Computed values

We ran r2SCAN+rVV10 on the (2-1-11) surface of Al3IrTe6 in P-31c and found that its surface energy is 0.41 J m⁻².

When the trigonal Cs2BaSc9Hf6N18(0001) surface in P-31m is calculated with r2SCAN, the surface energy is 1.95 J m⁻².

When the (001) surface of Ca2Ti4O7 in I4/mmm is calculated with r2SCAN, the surface energy is 0.93 J m⁻².

When the (110) surface of ScZr5Ru8Bi2 in P4/mmm is calculated with r2SCAN+rVV10, the surface energy is 1.93 J m⁻².